crystal	symmetry	case	method	remark	total-energy difference E − E(ordered I4mm) [meV per atom]
Pt2Ni2AgRu3	Amm2	-	DFT-r2SCAN	-	-65.98
W2IrRh3Al2	Amm2	-	PET-OMAD-S (machine-learned potential)	-	1.011
Nb3VCr2Co2	Cmcm	-	DFT-HSE06	doubtful: it includes the strain energy of another functional's geometry	-28.85
Cs4Ca4AsPSb2	Ama2	-	DFT-HSE06	doubtful: it includes the strain energy of another functional's geometry	-7.079
BaSrCa4P2Bi2	P4mm	P4mm order with 100% unlike pairs	HSEsol	doubtful: it includes the strain energy of another functional's geometry	4.109
Pt2CoPdNi4Si4	Amm2	-	DFT-HSE06	doubtful: it includes the strain energy of another functional's geometry	-8.225
HfZrTi2As2	Cmmm	-	SCAN	doubtful: it includes the strain energy of another functional's geometry	0.146
YScZr6Cu4	Pmm2	-	DFT-HSE06	doubtful: it includes the strain energy of another functional's geometry	1.072